{"compound": "GaZn3Cu(100)", "space_group": "Cmcm", "system": "film thickness 4.3 Å", "method": "MS1", "electron work function [eV]": 4.49}
{"compound": "Pt3RhCa2Si4", "space_group": "C222", "system": "Hf on the Ca site (Hf_Ca), sublattice concentration 1/6", "method": "PBEsol", "mean density of states in a window of roughly ±0.4 eV centred on E_F [states/eV per atom]": 0.394}
{"compound": "AlGe9Si2", "space_group": "P1", "system": "close pair", "method": "r2SCAN", "remark": "doubtful", "pairwise interaction energy ΔE_int (positive = repulsive) [eV]": 0.262}
{"compound": "RbAlS2", "space_group": "Ama2", "system": "(110) surface, 7.8 Å film", "method": "HSE12+SOC", "theoretical bandgap [eV]": 3.85}
{"compound": "InAl3AsSb3", "space_group": "Cm", "system": "(010) surface, 10.8 Å film", "method": "LDA", "remark": "doubtful: it includes the strain energy of another functional's geometry", "surface energy γ [J/m^2]": 0.64}
{"compound": "K2MgCl2I2", "space_group": "I4/mmm", "system": "neutral H interstitial, 35-atom cell", "method": "r2SCAN", "largest displacement magnitude among host-lattice atoms [Å]": 0.076}
{"compound": "NbTaSnO6(010)", "space_group": "Cm", "system": "film thickness 7.7 Å", "method": "LDA", "VBM depth below vacuum [eV]": 6.68}
{"compound": "Cr2K2O7", "space_group": "C2/c", "system": "vanadium on the Cr site, sublattice concentration 1/8", "method": "HSE06", "a-axis length [Å]": 13.32, "b lattice parameter [Å]": 7.534, "cell parameter along the c axis [Å]": 7.508, "doped-site bond distance d_avg, averaged over the 4 nearest neighbours [Å]": 1.711, "change in cell volume per atom [%]": 0.909}